DFT results

- In4Sn5 (space group C2/m), (010) surface, 4.8 Å film: HSEsol calculated bandgap energy 0.00 eV
- AgSr5Zn4 (space group P4/mmm): DFT-PBEsol calculated bandgap energy 0.00 eV
- Sc6PtTe2 (space group P-62m), (10-10) surface, 20.1 Å film: HSE12 calculated bandgap energy 0.00 eV
- S4SnW (space group Pmmn), sheet, 3 layers: HISS calculated bandgap energy 0.00 eV